DFT results

Compound & Space group & Case & Functional & Remark & Surface energy [J/m²] \\
\hline
(103) AgCuIn2Te4 surface & I-42m & - & r²SCAN+rVV10 & - & 0.46 \\
(103) CuAlBPN4 surface & I-4 & - & r²SCAN+rVV10 & may be polar & 2.32 \\
Na2As7Te12 & C2/m & (011) surface & DFT-r2SCAN & perhaps lowered by a distortion & 0.13 \\
(010) SrLa2Ga2O7 surface & Ama2 & - & DFT-r2SCAN & - & 1.24 \\
(20-1) Sc2SiO5 surface & C2/c & - & DFT-r2SCAN & - & 1.14 \\
(112) Sr4GeTe2 surface & I-42d & - & DFT-r2SCAN & - & 0.57 \\
MnSi & Pnma & (011) surface & DFT-r2SCAN & - & 1.59 \\
(10-6) AsSBr surface & P21/c & - & r²SCAN+rVV10 & - & 0.21 \\
(201) AuReN2 surface & P42/mmc & - & DFT-r2SCAN & - & 0.40 \\
Tl4AlBr3Cl4 & P63 & (10-10) surface & r²SCAN+rVV10 & - & 0.14 \\
LaRh & P63/mmc & (11-20) surface & DFT-r2SCAN & perhaps lowered by a distortion & 0.46 \\
(010) CuGa15As15At surface & Cm & - & DFT-r2SCAN & - & 0.61 \\
(01-12) Pb3As2S8 surface & R-3c & - & DFT-r2SCAN & - & 0.13 \\
(0001) Mn4FeGe3 surface & P-31m & - & DFT-r2SCAN & - & 1.27 \\
(001) ScTiSi surface & P4/nmm & - & DFT-r2SCAN & - & 1.03 \\
(001) Hf2RuTe2 surface & I4/mmm & - & r²SCAN+rVV10 & - & 0.28 \\
(010) ordered Hg0.5Cd0.25Zn0.25S surface & P2221 & - & DFT-r2SCAN & - & 0.19 \\
Ba4TiBi4 & P-43n & (100) surface & r²SCAN+rVV10 & - & 0.66 \\
(100) Ba6ZrO8 surface & Fm-3m & - & DFT-r2SCAN & - & 0.46 \\
(110) Li3Bi3Te2O12 surface & Ia-3d & - & DFT-r2SCAN & - & 0.77 \\
Ni3Ga2Al & P-6m2 & (20-21) surface, no spin & DFT-r2SCAN & - & 1.82 \\
(111) Mo3Ni20B6 surface & Fm-3m & spin-restricted & DFT-r2SCAN & - & 2.33 \\
(10-16) Pd2HfGa surface & P63/mmc & - & DFT-PBEsol & - & 1.95 \\
(11-22) Lu2Zn6Th2O6S7 surface & P3m1 & - & DFT-r2SCAN & - & 0.82 \\